Compound & System & Functional & Remark & Result \\
\hline
W(NtBu)2(NMe2)2 adsorbed on chlorinated monoclinic HfO2(-111), with 2.3 terminal Cl and 6.9 bridging Cl per nm² & 0.57 intact molecules per nm² & r2SCAN+rVV10 & - & d$_{min}$(H_ads···Cl_surf), nonbonded 2.89 Å \\
ZrCp(NMe2)3 adsorbed on Si(100)-(2×1), with one Cl on each dimer atom & 0.85 intact molecules per nm² & r2SCAN+rVV10 & the gap nearly closes, so it's sensitive to the cell and method & d$_{min}$(H_ads···Cl_surf), nonbonded 2.89 Å; largest Δd(Zr-C) on adsorption -0.062 Å; largest Δd(Zr-N) on adsorption 0.018 Å; largest Δd(C-N) on adsorption -0.014 Å \\
Si$_{0.5}$Ge$_{0.5}$(100)-(2×1) with Cl-capped dimers (one Cl per dimer atom) and adsorbed HBr & 0.82 intact molecules per nm² & r2SCAN+rVV10 & one random arrangement of the alloy & d$_{min}$(H_ads···Cl_surf), nonbonded 2.64 Å; largest Δd(Br-H) on adsorption 0.004 Å \\
H$_2$O/Ge(111):Cl, with each top-layer Ge bonded to a single Cl & 0.80 intact molecules per nm² & r2SCAN+rVV10 & - & d$_{min}$(H_ads···Cl_surf), nonbonded 2.75 Å; largest Δd(O-H) on adsorption 0.002 Å \\